A Ta-for-Zn substitution (TaZn) in ZnO (q = +3, defect density 1×10²⁰ cm⁻³, without phonon-carrier scattering, orientational average) was studied in HSE06 (partly with r2SCAN force constants) + T-matrix and Boltzmann transport (remark: the same calculation in r2SCAN missed its lab check on dopants that give free carriers; the defect's scattering is probably a little low), where its suppression of the phonon thermal conductivity at room temperature equals 58 % and its defect contribution to the thermal resistivity at room temperature equals 26 m K/kW. Within CCSD(T)//ωB97X-D3(BJ), gaseous AuH (name: gold monohydride) (remark: not checked against measurements) is found to have a VIE of 10.17 eV, an IP_ad of 10.17 eV, an EA (vertical) of 0.64 eV, an EA_ad of 0.70 eV and a vertical detachment energy of the anion of 0.79 eV. ZrCl4 adsorbed on chlorinated rutile TiO2(110), with 2.6 terminal Cl and 2.6 bridging Cl per nm² (coverage 0.87 per nm², intact) was studied in r2SCAN+rVV10, where its length of the shortest adsorbate-to-surface Zr-Cl bond equals 2.69 angstrom, its length of the shortest adsorbate-to-surface Cl-Ti bond equals 2.51 angstrom and its largest change in d(Zr–Cl) from the free to the adsorbed molecule equals 0.221 angstrom. Within r2SCAN+rVV10, the band of the rock of SiH2 bonded to C and Si (mixed with the motion of the slab's own bonds; one mode per cell) at the reacting site before the step SiH2CH3* → SiH* + CH4(g) (at two bonded surface atoms (Si-SiH2CH3 and Si-H)) on otherwise H-covered Si(110) (1.3 nm² cell) (remark: less sure, as it couples to atoms that were held) is found to have a band composition (share of the assigned motion) of 63 %. interstitial H near Si₃N₄-covered polar faces of GaN (5.4 Å into the GaN from interface 2, the N face, (000-1), of GaN against Si3N4, bonded to 1 Ga + 1 N at charge +1, bonded to 3 Ga at charge -1) was studied in r2SCAN (remark: one site in one model; the H stays a proton, with its electrons on the stack's own atoms; the same calculation in HSE06 missed its lab check), where its effective correlation energy U (negative for negative-U behavior), charge state 0 equals -1.31 eV. Within HSE06 on r2SCAN geometries, a Zn atom (bonded to 3 O; to 4 O without the defect; 2.63 Å from the defect) at an O vacancy holding one H (charge +1; as H on metal; the missing O was bonded to 1 Ga and 2 Zn; nearest metals Ga at 1.9 Å, Zn at 2.0 Å, Zn at 2.6 Å, Zn at 2.8 Å and Zn at 2.9 Å) in amorphous gallium zinc oxide with an atomic Ga:Zn ratio of 1:5 (remark: such values missed their lab check; a learned potential made the glass; includes a lasting rearrangement of the glass) is found to have a C_Q (e²qQ/h) of ⁶⁷Zn of 52.6 MHz. A H-for-O substitution (HO) in tetragonal Zn₂SnO₄ (P4₁22, no. 91) (8d site, nearest neighbors 3 Zn + 1 Sn, mean bond length 2.04 Å) was studied in HSE06 (remark: a further charge may be stable; this method missed its lab check), where its highest stable charge state equals 1 e and its minimum stable charge state equals 0.00 e. CCCCC* dissociation into CCCC* and C* on the Al/Rh-terminated RhAl(110) surface was studied in rev-vdW-DF2 (remark: this method missed its lab check), where its activation energy from the adsorbed reactant equals 2.14 eV. The O vacancy complexed with a F-for-O substitution (VO–FO) in baddeleyite-type HfO₂ (on O bonded to 3 Hf at 2.08 Å on average and O bonded to 3 Hf at 2.08 Å on average, magnetization 1 μB per cell at charge +2 and 0 μB per cell at charge +1, not the lowest-energy form at charge +1) was studied in DD-r2SCAN (remark: the pair isn't bound at some charges; such values missed their lab check), where its emission linewidth at 0 K for electron capture by the +2 charge state equals 0.47 eV. The reaction O-H* + HfCpCl3 → O-HfCl3* + CpH (HfCpCl3 = trichloro(cyclopentadienyl)hafnium) on methylated amorphous SiO2 (a model of SiOCH), with 2.8 Si-CH3 and 1.4 OH per nm² (1.45 nm² cell) was studied in r2SCAN+rVV10 (remark: one patch of a glass that a learned potential made; the slab may have a lower form), where its Bader charge on the reacting O atom in the transition state equals -1.48 e, its Bader charge on the reacting H atom in the transition state equals 0.44 e and its Bader charge on the reacting Hf atom in the transition state equals 2.46 e. Within r2SCAN+rVV10, the reaction O-H* + RuO4 → O* and (RuO4·H)* on amorphous WO₃, OH coverage 4.1 nm⁻² (native WOx model) (A = 1.46 nm² per cell) (remark: this method missed its lab check on barriers; one patch of a glass that a learned potential made) is found to have an Ea from the adsorbed state of 1.24 eV and an ETS − E(separated reactants) of 0.55 eV. Within ωB97M-V/SMD//B3LYP-D4 with 12 explicit outer waters, the aqueous equilibrium C5H8O2 ⇌ C5H7O2⁻ + H⁺ (ligand, in any protonation state: acetylacetonate) (remark: the method's mean absolute error on like measurements is 1.1 log units) is found to have a pKa value at 25 °C of 9.4 and a standard reaction Gibbs energy at 25 °C of 53.5 kJ/mol. Within HSE06, interstitial W in Dy2O3 (Ia-3) (remark: a lower state may be missing; spin-orbit coupling matters here, and is left out; less sure for a partly filled d or f shell; a charge may not be stable; the host's gap may be too narrow; this method missed its lab check) is found to have a (5+/4+) CTL above the VBM of 1.82 eV, a (5+/4+) CTL below the CBM of 3.66 eV, a (4+/3+) CTL above the VBM of 1.93 eV and a (4+/3+) CTL below the CBM of 3.55 eV. interstitial H in loosely packed, low-density amorphous InGaZnO₄ (4.75 g/cm³) (S2 (168-atom structural model)) was studied in HSE06 + transition-state theory with r2SCAN prefactors (remark: a learned potential made the glass; the activation energy is too high, to judge by measurements), where its Arrhenius activation energy of the defect diffusivity (q = +1, 100–400 °C) equals 1.66 eV and its log10 of the Arrhenius prefactor of the diffusivity in cm²/s for charge +1 between 100 and 400 °C equals -1.3. Within r2SCAN+rVV10 with HSE06 band edges, a S-for-Se substitution (SSe) in 2H-WSe₂ (P6₃/mmc, no. 194) (using elemental reference phases for the atomic chemical potentials) (remark: not checked against measurements) is found to have a formation energy for EF in the middle of the band gap of -0.44 eV and a favored charge state for the Fermi level at the gap center of 0.00 e. Within DD-RSH-CAM, a Se-for-Si substitution (SeSi) in C40 MoSi₂ (remark: a charge may not be stable; this method missed its lab check) is found to have a highest stable charge state of 2 e.